compound & space group & case & theory & result \\
\hline
Ge1 Mg2 O4 & Fd-3m & wavelength: 589 & HSE06 with independent particles & α_HSE06(589 nm) 0 per μm; ε_∞ (HSE06-IPA) 2.97; Abbe number from the HSE06 band structure 56.7 \\
rock-salt SrTe & Fm-3m & wavelength: 589 & HSE06 with independent particles & α_HSE06(589 nm) 0 per μm; ε_∞ (HSE06-IPA) 5.27 \\
cubic double perovskite Sr2AlTaO6 & - & wavelength: 589 & HSE06 with independent particles & α_HSE06(589 nm) 0 per μm; ε_∞ (HSE06-IPA) 3.79; Abbe number from the HSE06 band structure 41.6 \\